Calculated properties

Ge on Si's site near the interface of nitrided SiO2 on the polar faces of 4H-SiC, 3.2 Å from interface 1 into the 4H-SiC, Si-face (0001) 4H-SiC in contact with nitrided SiO2 / TASK (remark: one site in one model; shallow levels aren't counted) / stable charge state across the 4H-SiC band gap 0.00 e